Computed values

orthorhombic NaB15 (space group Imma, no. 74) was studied in DFT-LDA, where its E_form equals -0.04 eV atom⁻¹.